formula & space group & case & theory & remark & result \\
\hline
HfO2/GaAs(110) stack & - & O atom (bonded to 1 Ga at 1.97 Å and 2 Hf at 2.05 to 2.08 Å; 0.6 Å into the amorphous HfO2 from the interface) in a stack & PBEsol ΔSCF on HSE06 geometries & atoms' shifts narrowly missed their lab check; one small model of the interface & core-level shift (CLS) of O 1s from its mean binding energy at interior sites of the amorphous HfO2 -0.18 eV; initial-state contribution to the O 1s core-level shift relative to the mean line inside the amorphous HfO2 0.11 eV; O 1s final-state shift vs. the mean BE inside the a-HfO2 layer -0.29 eV \\
dissociative attachment process e + C2F5CH2OH → H + CF3CF2CH2O⁻ in the gas phase & - & parent molecule: 2,2,3,3,3-pentafluoro-1-propanol & B2GP-PLYP-D3(BJ)//ωB97X-D3(BJ) & not checked against measurements & thermochemical threshold at 0 K 1.80 eV \\
gas-phase reaction TiCl3(OtBu) → TiCl3(OH) + Me2C=CH2 & - & - & transition-state theory on r2SCAN-D4//PBE0-D3(BJ) & not checked against measurements & decadic logarithm of k∞ in s⁻¹ at a temperature of 200 °C -3.5; decadic logarithm of k∞ in s⁻¹ at a temperature of 300 °C -0.5; decadic logarithm of k∞ in s⁻¹ at a temperature of 400 °C 1.7 \\
amorphous In-Ga-Zn oxide (In:Ga:Zn = 5:1:3) & - & O atom (bonded to 3 In and 1 Zn at 2.07 to 2.21 Å), defect-free, quenched sample 2 & HSE06 on r2SCAN geometries & such values missed their lab check; a learned potential made the glass & ¹⁷O C_Q -2.80 MHz \\
2H-molybdenum disulphide & - & Bi_S center & hybrid DFT (HSE06) & spin-orbit coupling matters here, and is left out; not checked against measurements & charge-state transition level (0/-) referenced to the VBM 0.21 eV; charge-state transition level (0/-) under the CBM 1.24 eV \\
H loss from CH2OH* to give CHOH* and H* on the N-terminated (10-11) facet of epsilon-TaN & - & - & RPBE//rev-vdW-DF2 & not checked against measurements & reaction energy with each species adsorbed separately -0.53 eV \\
vacancy-compensated layered hexagonal Al0.67Sc0.33N (buckling fixed at zero, 18.8 cation% Be, 6.25% of N sites vacant) & - & cell and ions relaxed to zero stress, single Al23Sc16Be9N45 SQS cell & r2SCAN+rVV10 & the same calculation in HSE06 missed its lab check & computed bandgap (counting any defect levels) 1.87 eV \\
amorphous HfO2 on amorphous InGaZnO4 & - & Zn atom (bonded to 5 O at 1.96 to 2.27 Å; 2.7 Å from the defect's centre; 0.3 Å into the amorphous InGaZnO4 from the interface) at an O vacancy with added H (charge +3; 0.2 Å into the amorphous InGaZnO4 from the interface) in a stack & HSE06 ΔSCF & atoms' shifts narrowly missed their lab check; one small model of the interface; includes a wider rearrangement of the stack; atoms move off their sites; the passivant doesn't stay bonded at the defect & Zn 2p core-level shift with respect to the mean binding energy in the interior of a-InGaZnO4 without the defect -0.22 eV \\
rutile germania & - & nearest-neighbor V_O–F_O pair, global-minimum configuration found for each charge state & hybrid DFT (HSE06) & the pair may not be bound; not checked against measurements & ΔEf (q = +3, EF = E_VBM) at a hydrostatic volume change ΔV/V0 = -1.5% 136 meV; ΔEf (q = +3, EF = E_VBM) at a hydrostatic volume change ΔV/V0 = +1.5% -159 meV; change in defect formation energy at -2% biaxial strain in the (001) plane for charge state +3, with the Fermi level at the VBM 124 meV; change in defect formation energy at +2% biaxial strain in the (001) plane for charge state +3, with the Fermi level at the VBM -367 meV; change in defect formation energy at -1% strain under uniaxial stress along [100] for charge state +3, most favorable orientation, Fermi level at the VBM 4 meV; change in defect formation energy at +1% strain under uniaxial stress along [100] for charge state +3, most favorable orientation, Fermi level at the VBM -62 meV \\
the second transition state in the aqueous cleavage of the Si-N bond of Si(NHSiH3)2(OH)-NHSiH3 (a cluster model of silicon nitride) by two HF & - & 3 further explicit waters, etchant at 1 mol/L, its parts already together, associative path; at this point: Si-N breaks & ωB97M-V/SMD//B3LYP-D4 & - & Si-N Wiberg bond order (bond to the leaving group) 0.14; IAO atomic charge at the Si centre 1.85 e; q_IAO(leaving N) -1.00 e \\
alpha-Al2O3 & R-3c & Y on Al's site next to interstitial H, charge -1, C3 symmetry & DFT (r2SCAN) & - & length of the defect's H-Al bond 1.596 Å; net spin magnetic moment 0 μB \\
the aqueous cleavage of the Sn-O bond of Sn(OH)3-OIn(OH)2(H2O) (a cluster model of an oxide of In, Ga, Zn or Sn, such as IGZO or ITO) by H2O2 (keeping its O-O bond) & - & 3 further explicit waters, etchant at 1 mol/L, a path on which the metal first binds the new group & ωB97M-V/C-PCM//B3LYP-D4 & this method missed its lab check; the metal has fewer neighbors than in many solids, so may react far more easily than its film; the metal may hold too few waters; ωB97M-V's barriers on metals are below measured ones; forms with a further bridge, which can be much lower, were left out & activation free energy at 25 °C (largest rise from the reactants or any earlier minimum) 42.0 kJ mol⁻¹; log10 of the Eyring rate constant per bond (s⁻¹) at 25 °C and 1 M etchant 5.4 \\
α-quartz silicon dioxide & - & N_O center, charge 0, spin 1/2, about C1 symmetry, nucleus: O with 2 Si at 1.61 Å, 2.69 Å from the atom with the most spin, the lower in isotropic coupling's size of 2 such & hybrid DFT (HSE06) & - & principal component of A(¹⁷O) with the smallest absolute value -0.89 MHz; ¹⁷O principal hyperfine coupling constant (middle by magnitude) -1.37 MHz; principal component of A(¹⁷O) with the largest absolute value -4.48 MHz; core-polarisation term of the isotropic ¹⁷O HFCC 0.58 MHz \\
bare W(110) & - & bis(cyclopentadienyl)dimethylhafnium adsorbed on a full inhibitor layer of pyridine (bound by pyridine → C5H4N* + ½ H2; 4.7 per nm²), less one molecule per cell,, 1.48 nm² cell & r2SCAN+rVV10 & not checked against measurements & molecular E_ads, negative for exothermic adsorption -1.25 eV \\
211 MAX phase vanadium aluminum carbide & - & r2SCAN-relaxed structure & DFT (r2SCAN) & - & G/A (ballistic) across (0001) 0.332 ×10¹⁵ S/m²; G/A (ballistic) across (10-10) 0.758 ×10¹⁵ S/m²; G/A (ballistic) across (11-20) 0.757 ×10¹⁵ S/m²; G/A (ballistic) across (10-11) 0.749 ×10¹⁵ S/m² \\
two-atom system of uncharged O and Sr in free space & - & lowest-energy electronic solution found, head-on encounter, energy as ECM & scalar-relativistic MP2 & not checked against measurements & minimum approach distance at an energy of 1 eV 1.430 Å; minimum approach distance at an energy of 3 eV 1.373 Å; minimum approach distance at an energy of 10 eV 1.241 Å; minimum approach distance at an energy of 30 eV 1.061 Å; minimum approach distance at an energy of 100 eV 0.845 Å; minimum approach distance at an energy of 300 eV 0.643 Å \\
amorphous Si3N4 with 4.3 NH2 and 4.3 NH per 100 Å² of surface & - & reaction [C4H8O]* + Mo(PhEt)2 → [C4H8O]Mo(PhEt)* + PhEt (Mo(PhEt)2 = bis(ethylbenzene)molybdenum) at a full inhibitor layer of butanal (bound by butanal → C4H8O*; 0.9 per nm²), 1.16 nm² supercell & rev-vdW-DF2//r2SCAN+rVV10 & not checked against measurements; its edge-sharing tetrahedra may be unusually reactive; one patch of a glass that a learned potential made; the slab has a lower form & energy change of reaction from isolated reactants to adsorbed products 0.39 eV; reaction energy from the separated reactants to the separated products 1.20 eV \\
cubic titanium mononitride & Fm-3m, No. 225 & Al diffusion by exchange with a vacancy, on the N sublattice, in a pair with one N vacancy & PBEsol on r2SCAN geometries & not checked against measurements; activation energies built on it missed their lab check & migration energy for three-dimensional diffusion 2.12 eV; highest transition-state energy among the impurity hops, referenced to the ground-state impurity–vacancy complex 1.25 eV \\
wurtzite AlN & P63mc & interstitial Ar, with the pure elements as reservoirs & rev-vdW-DF2 with HSE06 band edges & a lower state may be missing; not converged with the cell's size; not checked against measurements & formation energy with the Fermi level at midgap 10.16 eV; favored charge state for the Fermi level at the gap center 0.00 e \\
amorphous-phase HfO2, θ(F) = 6.7 nm⁻² & - & reaction Hf* + 4 F* + 2 HCl(g) → Hf vacancy + HfF2Cl2(g) + 2 HF(g) at a top Hf atom (originally bonded to 5 F and 1 O), 1.19 nm² surface cell & ωB97M-V//r2SCAN+rVV10 & r2SCAN+rVV10 missed its lab check on which materials etch; one patch of a glass that a learned potential made; the surface is metastable, as it has a lower form & overall ΔE per removed atom 4.85 eV \\
TaB & Cmcm & (111) top surface, current in that plane and perpendicular to [10-1], single crystal with fully diffuse surfaces & r2SCAN + a Boltzmann size-effect model & not checked against measurements; its bulk resistivity comes from a calculation that missed its lab check & square-wire resistivity at 295 K and 5 nm linewidth 31.8 μΩ·cm; square-wire resistivity at 295 K and 10 nm linewidth 20.2 μΩ·cm; square-wire resistivity at 295 K and 20 nm linewidth 14.1 μΩ·cm \\
hydrogenated amorphous carbon (a-C:H, 36 at.% H, C96H54 cell) & - & one Kr atom & r2SCAN on r2SCAN+rVV10 geometries & not checked against measurements; the glass is a bond-switching model & median permeation barrier over 5 cells (highest point on the lowest-barrier path through the glass, relative to the free gas) 3.16 eV; median diffusion barrier over 5 cells (highest point on the lowest-barrier path through the glass, relative to the lowest-energy site) 2.79 eV \\
orthorhombic In4IrCa & Pmma, No. 51 & r2SCAN-optimized geometry with lattice parameters b < c < a & hybrid DFT (HSE06) & - & G/A (ballistic) across (111) 0.287 ×10¹⁵ S/m² \\
amorphous InGaZnO4 with a surface OH density of 6.9 nm⁻² & - & C atom (bonded to 2 H, C and Ga; one of 3 alike) of intact adsorbed GaEt3, areal coverage of 0.86 per square nanometer & r2SCAN+rVV10 & one small patch, and a learned potential made the glass; the surface is metastable, as it has a lower form & C-H bond length (min) 1.09 Å; max. C-H bond distance 1.10 Å; C-C bond distance 1.53 Å; carbon–gallium bond length 1.99 Å; z coordinate relative to the highest non-hydrogen atom of the slab without adsorbate 1.6 Å \\